Calculated properties

At the MGGAC level, moganite (SiO2) (space group C2/c) (-3% uniaxial strain along [100]) (remark: doubtful) shows a hole effective mass (harmonic mean over directions) of 3.290 m_e.
At the r2SCAN level, MgLa2CoAg (space group P4/mmm) shows a density of electronic states g(E) within roughly 0.2 eV on either side of the Fermi level of 0.601 states/eV per atom.
At the PBEsol level, rhombohedral Al6PtCo (space group R3m, rhombohedral) (on the lattice of CoNiAl6) shows a mean nearest-neighbor separation of 2.619 Å and an average distance from the Pt site to its 12 nearest neighbors of 2.682 Å.
According to LDA, monoclinic Ga4NAs3 (space group Cm, monoclinic) (at 2.5 GPa) has a density of electronic states g(E) within roughly 0.2 eV on either side of the Fermi level of 0.052 states/eV per atom.
According to SevenNet-0 (machine-learned potential), rhombohedral RhV3Sc2 (space group R-3m, rhombohedral) has a minimum optical phonon frequency ω_min at the Γ point (imaginary modes negative) of 84.80 cm^-1.
At the TM level, rhombohedral Cr3Ti2Hf2N7 (space group R3m, rhombohedral) (at 12 GPa) shows a magnetic moment per atom of 0.42 μB/atom.
At the PBEsol level, monoclinic Cu2MgSiS2Se2 (space group C2, monoclinic) (remark: doubtful) shows an average ε∞ of 7.654 and an orientationally averaged refractive index in the long-wavelength limit of 2.767.
According to PBEsol, tetragonal Sn2CoNiSr (space group P4/nmm, tetragonal) (+1% biaxial strain in the (001) plane, other dimensions held) has a calculated band-gap energy of 0.00 eV.
At the PBEsol level, Co2NiCu (space group P21/m) (-1.5% uniaxial strain along [100]) shows a lattice constant a of 4.226 Å, a length of lattice vector b of 2.475 Å, a lattice constant c of 8.205 Å, a volumetric mass density of 9.450 g/cc, a mean nearest-neighbor separation of 2.422 Å and a minimum first-shell coordination distance d_min of Co of 2.409 Å.
At the r2SCAN level, monoclinic Cu5Pd4 (space group C2/m, monoclinic) (on the lattice of Pd4Ag5) shows a R(589 nm) of 58.74 %, a refractive index at 589 nm of 2.080, a k (589 nm) of 3.268, a refractive index at 193 nm of 1.019 and a k (193 nm) of 1.379.
According to PBEsol, orthorhombic GaInNSb (space group Pmmm, orthorhombic) has a density of electronic states g(E) within roughly 0.2 eV on either side of the Fermi level of 0.560 states/eV per atom and a mean Fermi velocity ⟨vF⟩ of 6.363 10⁵ m/s.
According to TPSSh, triclinic TiSn2Ge3Se12 (space group P1, triclinic) has a calculated band-gap energy of 1.61 eV.
At the SCAN level, cubic BaSbO3 (space group Pm-3m, cubic) (at 2 GPa) shows a density of electronic states g(E) within roughly 0.2 eV on either side of the Fermi level of 0.135 states/eV per atom.
At the LDA level, monoclinic SnZnY2O6 (space group C2/m, monoclinic) (at 7.5 GPa) shows a calculated band-gap energy of 3.04 eV.
According to r2SCAN, trigonal Ti2VSi3C6 (space group P3m1, trigonal) (at 6 GPa) has a density of electronic states g(E) within roughly 0.4 eV on either side of the Fermi level of 0.269 states/eV per atom.
At the HSE06 level, MgLu2O4 (space group Cmce) shows a mean atomic volume of 11.9 A^3/atom.